Within PET-OMAD-S (machine-learned potential), Ta5MoN6 (P-6) is found to have a C44 of 195.5 GPa, a Poisson's ratio (Hill) of 0.265, a longitudinal sound speed in the polycrystalline material of 6.238 km s⁻¹, a speed of sound (shear waves, polycrystal) of 3.527 km s⁻¹ and a Debye temperature from elastic constants of 523.2 K.

Hf2Ti2GeSi (P4mm) was studied in MACE-MPA-0 (machine-learned potential), where its C44 equals 88.02 GPa and its Poisson's ratio (Hill) equals 0.293.

Within PET-OMat-S (machine-learned potential), BaSrBiI (R3m) is found to have a C44 of 10.01 GPa, a Poisson's ratio (Hill) of 0.262, a longitudinal sound speed in the polycrystalline material of 2.498 km s⁻¹, a speed of sound (shear waves, polycrystal) of 1.419 km s⁻¹ and a Debye temperature from elastic constants of 131.7 K.

Within HSE06 hybrid DFT, TiNbMoPt (F-43m) is found to have a C44 of 84.86 GPa, a Poisson's ratio (Hill) of 0.323, a longitudinal sound speed in the polycrystalline material of 5.550 km s⁻¹, a speed of sound (shear waves, polycrystal) of 2.837 km s⁻¹ and a Debye temperature from elastic constants of 376.6 K.

Within DFT (PBEsol), BSi2As (I-42d) is found to have a C44 of 102.4 GPa, a Poisson's ratio (Hill) of 0.200, a Vickers hardness (empirical model) of 12.61 GPa, a longitudinal sound speed in the polycrystalline material of 7.806 km s⁻¹, a speed of sound (shear waves, polycrystal) of 4.779 km s⁻¹ and a Debye temperature from elastic constants of 622.0 K.

Within PET-MAD-S 1.6 (machine-learned potential), Cs2KI3 (P-3m1) is found to have a C44 of 9.14 GPa, a Poisson's ratio (Hill) of 0.257, a longitudinal sound speed in the polycrystalline material of 2.177 km s⁻¹, a speed of sound (shear waves, polycrystal) of 1.244 km s⁻¹ and a Debye temperature from elastic constants of 109.3 K.

Within PET-MAD-S 1.6 (machine-learned potential), W3VGeSi7 (P4mm) is found to have a C44 of 192.0 GPa, a Poisson's ratio (Hill) of 0.160, a longitudinal sound speed in the polycrystalline material of 6.806 km s⁻¹, a speed of sound (shear waves, polycrystal) of 4.331 km s⁻¹ and a Debye temperature from elastic constants of 598.0 K.

K2Na2SSe (P4mm) was studied in PET-OMat-S (machine-learned potential), where its C44 equals 11.79 GPa, its Poisson's ratio (Hill) equals 0.256, its longitudinal sound speed in the polycrystalline material equals 4.051 km s⁻¹, its speed of sound (shear waves, polycrystal) equals 2.320 km s⁻¹ and its Debye temperature from elastic constants equals 252.2 K.

Within rVV10, HfVI6 (P-31m) (remark: not the ground state) is found to have a C44 of 5.28 GPa, a max. atomic spin moment ms of 2.567 μB and a Poisson's ratio (Hill) of 0.266.

LiAgPb2I6 (R3) was studied in MACE-MPA-0 (machine-learned potential), where its C44 equals 1.99 GPa, its Poisson's ratio (Hill) equals 0.436, its longitudinal sound speed in the polycrystalline material equals 1.916 km s⁻¹, its speed of sound (shear waves, polycrystal) equals 0.643 km s⁻¹ and its Debye temperature from elastic constants equals 64.10 K.

Be3Hg5S6Se2 (P3m1) was studied in PET-OMat-S (machine-learned potential), where its C44 equals 17.66 GPa, its Poisson's ratio (Hill) equals 0.355, its longitudinal sound speed in the polycrystalline material equals 3.504 km s⁻¹, its speed of sound (shear waves, polycrystal) equals 1.662 km s⁻¹ and its Debye temperature from elastic constants equals 196.6 K.

CaAlAsO (P63mc) was studied in SevenNet-0 (machine-learned potential), where its C44 equals 28.36 GPa, its Poisson's ratio (Hill) equals 0.266, its longitudinal sound speed in the polycrystalline material equals 5.268 km s⁻¹, its speed of sound (shear waves, polycrystal) equals 2.974 km s⁻¹ and its Debye temperature from elastic constants equals 368.1 K.

ilmenite-type MgGeO3 (R-3) was studied in PET-OMAD-S (machine-learned potential), where its C44 equals 81.41 GPa, its Poisson's ratio (Hill) equals 0.269, its longitudinal sound speed in the polycrystalline material equals 7.815 km s⁻¹, its speed of sound (shear waves, polycrystal) equals 4.394 km s⁻¹ and its Debye temperature from elastic constants equals 680.3 K. In experiments on it, the longitudinal speed of sound is 7.97 km/s (ilmenite structure, polycrystal) and the transverse speed of sound is 4.21 km/s (ilmenite structure, polycrystal).

Within MACE-MPA-0 (machine-learned potential), Sc2PdCu (P4/mmm) is found to have a C44 of 42.09 GPa, a Poisson's ratio (Hill) of 0.308, a longitudinal sound speed in the polycrystalline material of 4.803 km s⁻¹, a speed of sound (shear waves, polycrystal) of 2.527 km s⁻¹ and a Debye temperature from elastic constants of 322.7 K.

Sc3AgAl2 (P4/mmm) was studied in DFT (PBEsol), where its C44 equals 76.18 GPa, its Poisson's ratio (Hill) equals 0.307, its longitudinal sound speed in the polycrystalline material equals 5.556 km s⁻¹, its speed of sound (shear waves, polycrystal) equals 2.930 km s⁻¹ and its Debye temperature from elastic constants equals 365.1 K.

Within PET-MAD-S 1.6 (machine-learned potential), Ca2PbS3 (P-3m1) is found to have a C44 of 46.09 GPa, a Poisson's ratio (Hill) of 0.241, a longitudinal sound speed in the polycrystalline material of 4.951 km s⁻¹, a speed of sound (shear waves, polycrystal) of 2.893 km s⁻¹ and a Debye temperature from elastic constants of 328.9 K.

Within PET-OMAD-S (machine-learned potential), Ir3In2Al (P4/mmm) is found to have a C44 of 85.56 GPa, a Poisson's ratio (Hill) of 0.326, a longitudinal sound speed in the polycrystalline material of 4.507 km s⁻¹, a speed of sound (shear waves, polycrystal) of 2.291 km s⁻¹ and a Debye temperature from elastic constants of 306.4 K.

Within MACE-MPA-0 (machine-learned potential), BaLu2Se3 (P-3m1) is found to have a C44 of 48.50 GPa, a Poisson's ratio (Hill) of 0.280, a longitudinal sound speed in the polycrystalline material of 3.722 km s⁻¹, a speed of sound (shear waves, polycrystal) of 2.057 km s⁻¹ and a Debye temperature from elastic constants of 228.5 K.

Zr4N2SbS (P-6m2) was studied in DFT (PBEsol), where its C44 equals 126.0 GPa, its Poisson's ratio (Hill) equals 0.287, its longitudinal sound speed in the polycrystalline material equals 6.295 km s⁻¹, its speed of sound (shear waves, polycrystal) equals 3.441 km s⁻¹ and its Debye temperature from elastic constants equals 456.0 K.

Within PET-OMAD-S+D3(BJ) (machine-learned potential), BeHgZn2S4 (R3m) is found to have a C44 of 25.66 GPa, a Poisson's ratio (Hill) of 0.334, a longitudinal sound speed in the polycrystalline material of 4.734 km s⁻¹, a speed of sound (shear waves, polycrystal) of 2.364 km s⁻¹ and a Debye temperature from elastic constants of 297.7 K.

Within PET-MAD-S 1.6 (machine-learned potential), Rb2InScS4 (P-3m1) is found to have a C44 of 25.34 GPa, a Poisson's ratio (Hill) of 0.269, a longitudinal sound speed in the polycrystalline material of 4.731 km s⁻¹, a speed of sound (shear waves, polycrystal) of 2.659 km s⁻¹ and a Debye temperature from elastic constants of 301.8 K.

HfTi2C3 (P3m1) was studied in MACE-MPA-0 (machine-learned potential), where its C44 equals 43.32 GPa, its Poisson's ratio (Hill) equals 0.377, its longitudinal sound speed in the polycrystalline material equals 6.082 km s⁻¹, its speed of sound (shear waves, polycrystal) equals 2.707 km s⁻¹ and its Debye temperature from elastic constants equals 377.6 K.

Within PET-OMat-S (machine-learned potential), ZnAu2Al (P4/mmm) (remark: doubtful: it relaxed to a cell whose proportions differ from the given one's by over 8%) is found to have a C44 of 22.88 GPa and a Poisson's ratio (Hill) of 0.458.

Within PET-MAD-S 1.6 (machine-learned potential), RbLiZrF6 (P312) is found to have a C44 of 14.51 GPa, a Poisson's ratio (Hill) of 0.302, a longitudinal sound speed in the polycrystalline material of 3.770 km s⁻¹, a speed of sound (shear waves, polycrystal) of 2.009 km s⁻¹ and a Debye temperature from elastic constants of 259.4 K.